Simulation summary

Crystal	Case	Functional	Remark	Quadrupole coupling C_Q of ¹⁷O [MHz]
a-InGaZnO4 at a low density of 5.53 g/cm³	O atom (bonded to 3 In and 1 Zn at 2.12 to 2.22 Å), quenched structure 3, no defects	LAK on r²SCAN geometries	such values missed their lab check; a learned potential made the glass	-1.86